Simulation summary

According to r2SCAN shifted to the HSE06 gap, ZnVO<sub>3</sub>F (space group P2<sub>1</sub>/m) has an E<sub>onset</sub> (direct absorption, α = 1/μm) of 4.19 eV, a computed offset of the absorption onset above the band gap of 0.16 eV, an E<sub>onset</sub> (direct absorption, α = 10/μm) of 4.28 eV, a 589 nm absorption coefficient due to k-conserving transitions of 0.00 per μm and an ideal solar cell efficiency for a 0.5 μm thick absorber with direct absorption only of 0.0 %. At the r2SCAN shifted to the HSE06 gap level, praseodymium gadolinium silver oxide (PrGdAg<sub>2</sub>O<sub>4</sub>) (space group P-3m1) (remark: 4f levels left out) shows an E<sub>onset</sub> (direct absorption, α = 1/μm) of 4.39 eV, a computed offset of the absorption onset above the band gap of 0.50 eV, an E<sub>onset</sub> (direct absorption, α = 10/μm) of 4.46 eV, a 589 nm absorption coefficient due to k-conserving transitions of 0.00 per μm and an ideal solar cell efficiency for a 0.5 μm thick absorber with direct absorption only of 0.0 %. At the r2SCAN+rVV10 shifted to the HSE06 gap level, lithium thallium lanthanum bromide (Li<sub>2</sub>TlLaBr<sub>6</sub>) (space group R3) shows an E<sub>onset</sub> (direct absorption, α = 1/μm) of 4.74 eV, a computed offset of the absorption onset above the band gap of 0.14 eV, an E<sub>onset</sub> (direct absorption, α = 10/μm) of 5.40 eV, a 589 nm absorption coefficient due to k-conserving transitions of 0.00 per μm and an ideal solar cell efficiency for a 0.5 μm thick absorber with direct absorption only of 0.0 %. According to r2SCAN+U+rVV10 shifted to the HSE06 gap, lead cadmium manganese chloride (PbCd<sub>2</sub>MnCl<sub>8</sub>) (space group P2/m) has an E<sub>onset</sub> (direct absorption, α = 1/μm) of 4.45 eV, a computed offset of the absorption onset above the band gap of 0.40 eV, an E<sub>onset</sub> (direct absorption, α = 10/μm) of 4.66 eV, a 589 nm absorption coefficient due to k-conserving transitions of 0.00 per μm and an ideal solar cell efficiency for a 0.5 μm thick absorber with direct absorption only of 0.0 %. According to r2SCAN+U+rVV10 shifted to the HSE06 gap, VCl<sub>3</sub>·6H<sub>2</sub>O (space group P2<sub>1</sub>/c) has an E<sub>onset</sub> (direct absorption, α = 1/μm) of 3.56 eV, a computed offset of the absorption onset above the band gap of 0.14 eV, an E<sub>onset</sub> (direct absorption, α = 10/μm) of 6.17 eV, a 589 nm absorption coefficient due to k-conserving transitions of 0.00 per μm and an ideal solar cell efficiency for a 0.5 μm thick absorber with direct absorption only of 0.3 %. At the r2SCAN+U+rVV10 shifted to the HSE06 gap level, magnesium cobalt bromide (Mg<sub>2</sub>CoBr<sub>6</sub>) (space group P-31m) shows an E<sub>onset</sub> (direct absorption, α = 1/μm) of 3.95 eV, a computed offset of the absorption onset above the band gap of 0.09 eV, an E<sub>onset</sub> (direct absorption, α = 10/μm) of 4.52 eV, a 589 nm absorption coefficient due to k-conserving transitions of 0.00 per μm and an ideal solar cell efficiency for a 0.5 μm thick absorber with direct absorption only of 0.0 %. At the r2SCAN shifted to the HSE06 gap level, sodium aluminum selenide (NaAlSe<sub>2</sub>) (space group I4/mcm) shows an E<sub>onset</sub> (direct absorption, α = 1/μm) of 3.53 eV, a computed offset of the absorption onset above the band gap of 0.32 eV, an E<sub>onset</sub> (direct absorption, α = 10/μm) of 4.36 eV, a 589 nm absorption coefficient due to k-conserving transitions of 0.00 per μm and an ideal solar cell efficiency for a 0.5 μm thick absorber with direct absorption only of 1.0 %. At the r2SCAN+rVV10 shifted to the HSE06 gap level, C6H10Cl6O2 (space group P21/c) shows an E<sub>onset</sub> (direct absorption, α = 1/μm) of 5.46 eV, a computed offset of the absorption onset above the band gap of 0.17 eV, an E<sub>onset</sub> (direct absorption, α = 10/μm) of 7.33 eV, a 589 nm absorption coefficient due to k-conserving transitions of 0.00 per μm and an ideal solar cell efficiency for a 0.5 μm thick absorber with direct absorption only of 0.0 %.